Simulation summary

C in Fd-3m, Ru on C's site, in its lowest form at each charge / DFT-HSE06 (remark: a charge isn't stable at this strain) / thermodynamic transition level +1/0 above the valence band edge for +2% biaxial strain on (001), in the most stable defect orientation: -0.091 eV
zinc-blende Si$_{0.5}$Ge$_{0.5}$ in F$\bar{4}$3m, Mn interstitial (Mn$_\text{i}$), chemically ordered alloy, most stable configuration at every charge state / DFT-HSE06 (remark: the spin is unsure; a charge isn't stable at this strain; not checked against measurements) / thermodynamic transition level +1/0 above the valence band edge for +2% biaxial strain on (001), in the most stable defect orientation: 0.846 eV
Si-I, substitutional Sc (Sc$_\text{Si}$), global-minimum configuration found for each charge state / DFT-HSE06 (remark: a charge isn't stable at this strain) / thermodynamic transition level +1/0 above the valence band edge for +2% biaxial strain on (001), in the most stable defect orientation: -0.058 eV